When a single Y adatom on Rh(110) is calculated with PBEsol (remark: the same calculation in r2SCAN+rVV10 missed its lab check on metal adatoms), the Ead, free-atom reference (negative for exothermic adsorption) is -7.206 eV.

We ran PBEsol on one adsorbed Pt atom on a (100)-oriented Cu substrate compressed by 1.5% along both in-plane directions (remark: the same calculation in r2SCAN+rVV10 missed its lab check on metal adatoms) and found that its Ead, free-atom reference (negative for exothermic adsorption) is -5.560 eV.

We ran PBEsol on a Sn monomer on Ru(0001) (remark: the same calculation in r2SCAN+rVV10 missed its lab check on metal adatoms) and found that its Ead, free-atom reference (negative for exothermic adsorption) is -4.785 eV.